According to r2SCAN+U, O'3-sodium nickel oxide (C2/m) has a crystallographic density Dx of 4.80 g/cm3 and an energy relative to competing phases of -28 meV per atom. In the lab, it shows a density of 4.72 g/cm³ (monoclinic low-temperature form).
According to r2SCAN meta-GGA, Ti4BeN2 (Cmcm) has a crystallographic density Dx of 4.68 g/cm3, an energy relative to competing phases of -6 meV per atom, a cohesive energy of 5.87 eV per atom and a density of states at the Fermi level of 0.37 per eV per atom.
According to r2SCAN meta-GGA, MnNi2 (P4/mmm) has a crystallographic density Dx of 8.37 g/cm3, an energy relative to competing phases of 21 meV per atom, a cohesive energy of 4.39 eV per atom and a density of states at the Fermi level of 0.47 per eV per atom.
At the r2SCAN+D4 level, MoBr2Cl2 (Immm) shows a crystallographic density Dx of 4.17 g/cm3 and an energy relative to competing phases of 37 meV per atom.
At the r2SCAN meta-GGA level, Tc2Si (I4/mmm) shows a crystallographic density Dx of 9.41 g/cm3, an energy relative to competing phases of -47 meV per atom, a cohesive energy of 6.16 eV per atom and a density of states at the Fermi level of 0.46 per eV per atom.
At the r2SCAN meta-GGA level, Ga2Hf5N3 (R-3m) shows a crystallographic density Dx of 12.22 g/cm3, an energy relative to competing phases of 49 meV per atom, a cohesive energy of 6.53 eV per atom and a density of states at the Fermi level of 0.30 per eV per atom.
According to r2SCAN meta-GGA, AgRhS2 (R3m) has a crystallographic density Dx of 6.28 g/cm3, an energy relative to competing phases of 38 meV per atom and a cohesive energy of 3.98 eV per atom.
According to r2SCAN meta-GGA, δ′-strontium metasilicate has a crystallographic density Dx of 3.98 g/cm3, an energy relative to competing phases of 26 meV per atom and a cohesive energy of 6.24 eV per atom. Experimentally, SrSiO3 (hexagonal SrSiO3) has a density of 3.65 g/cm³ (single crystal).